Calculated properties

formula, case, theory, remark, result
V_Ga near the HfO2/GaAs(110) interface, "5.0 Å into the GaAs from interface 2, lower (110) GaAs surface against HfO2, 4 As nearest neighbours", TASK, one site in one model; one charge is only metastable; the defect moves or rebonds away from this site; the same calculation in HSE06 missed its lab check, "ε(+3/+2) − E_VBM, GaAs -0.07 eV; ε(+3/+1) − E_VBM, GaAs -0.35 eV; ε(+2/+1) − E_VBM, GaAs -0.64 eV"
Ga on As's site near the interface of Al2O3 on As-terminated GaAs(001), "1.5 Å into the GaAs from interface 2, the lower As-terminated (001) face of GaAs against Al2O3, at a site bonded to 1 Al + 1 As + 2 Ga", TASK, one site in one model; one charge is only metastable; includes a wider rearrangement of the stack; not converged with the cell's size; the same calculation in HSE06 missed its lab check, "ε(+2/+1) − E_VBM, GaAs -0.02 eV"
interstitial H in the near-interface region of a pseudomorphic Al0.25Ga0.75As/GaAs(001) heterostructure, "5.7 Å from interface 1 on the GaAs side, q = +1: bonded to 1 As and 1 Ga, q = -1: bonded to 1 Ga", DFT-HSE06, one site in one model; its depth differs with its charge; this method missed its lab check, "ε(+1/-1) − E_VBM, GaAs 0.80 eV; E_CBM(GaAs) − ε(+1/-1) 0.45 eV; ε(+1/-1) − E_VBM, Al0.25Ga0.75As 0.94 eV; E_CBM(Al0.25Ga0.75As) − ε(+1/-1) 0.63 eV"